Task: estimate the PBEsol on HSE06 geometries result for the F_{O}–V_{Zn} pair in B4 zinc oxide (charge 0, spin 1/2, about C1 symmetry, nucleus: Zn with 4 O at 1.94 to 2.00 Å, 2.0 Å from the atom with the most spin, the lower in isotropic coupling's size of 2 such).
Answer: ⁶⁷Zn quadrupolar coupling constant CQ 12.3 MHz and Voronoi atomic spin population ρ 0.012 electrons

Task: estimate the r2SCAN on HSE06 geometries result for the Al_{Ga}–V_{Zn} pair in IGZO (space group No. 10) (Ga and Zn ordered in rows, charge -1, spin 1/2, about C1 symmetry, nucleus: Zn with 4 O at 1.97 to 1.99 Å, 1.99 Å from the atom with the most spin) (remark: this charge is never the stable one).
Answer: ⁶⁷Zn quadrupolar coupling constant CQ 10.0 MHz and Voronoi atomic spin population ρ 0.006 electrons